At the PBEsol + Boltzmann transport with electron-phonon scattering level, L12 ScRh$_{3}$ (remark: the same calculation in r2SCAN missed its lab check on Hall coefficients for a constant mean free path) shows an ordinary Hall coefficient R$_{0}$ in the weak-field limit at 295 K (negative for electron-like carriers) of 2.01 ×10⁻¹⁰ m³/C and a μ$_{Hall}$ (T = 295 K, e-ph scattering only) of 15 cm2/V·s.